Q: What does DFT (r2SCAN) give for Ba10Au5Al [Fmm2]?
A: The bulk modulus B$_0$ is 22 GPa.

Task: estimate the DFT (r2SCAN) result for Zr$_3$BeB$_5$ [R32].
Answer: bulk modulus B$_0$ 220 GPa

Q: What does DFT (r2SCAN) give for rhombohedral lanthanum oxyfluoride?
A: The bulk modulus B$_0$ is 119 GPa.

Task: estimate the DFT-PBEsol result for MgPtGe [F$\bar{4}$3m].
Answer: bulk modulus B$_0$ 108 GPa

Q: What does DFT (r2SCAN) give for NaAg$_3$Sc$_4$S$_8$ [C2]?
A: The bulk modulus B$_0$ is 68 GPa.

Task: estimate the DFT-PBEsol result for Hf$_3$NH$_4$ [R$\bar{3}$m].
Answer: bulk modulus B$_0$ 186 GPa

Q: What does r2SCAN+rVV10 give for Li$_{16}$Cu$_3$Ag$_4$AuSb$_8$ [P$\bar{4}$m2]?
A: The bulk modulus B$_0$ is 56 GPa.

Q: What does DFT (r2SCAN) give for YCuAsO [P4/nmm]?
A: The bulk modulus B$_0$ is 88 GPa.